Computed values

DFT (r2SCAN) predicts that the Rh$_\text{Y}$ defect in rhombohedral yttrium oxyfluoride in R-3m has a rhodium Bader net charge at a total defect charge of +3 of 1.99 e, a rhodium Bader net charge at a total defect charge of +2 of 1.81 e, a rhodium Bader net charge at a total defect charge of +1 of 1.62 e, a rhodium Bader net charge at a total defect charge of 0 of 1.40 e, a rhodium Bader net charge at a total defect charge of -1 of 0.95 e and a rhodium Bader net charge at a total defect charge of -2 of 0.49 e.